Simulation summary

A Ti atom (in Cl3Ti; bonded to 3 Cl, and to 3 O of the surface) of the adsorbed product of the step TiCl4 → TiCl3* + Cl* on bare rutile-phase TiO2 (110) substrate (coverage 0.87 per nm²) was studied in r²SCAN+rVV10 (remark: the product may have lower forms), where its smallest bond length d(Ti–Cl) equals 2.18 Å, its longest Ti-Cl bond distance equals 2.45 Å, its shortest Ti–O bond length to the surface equals 1.88 Å, its longest Ti–O(surf) bond length equals 2.24 Å and its vertical distance above the highest heavy atom of the adsorbate-free surface equals 0.9 Å.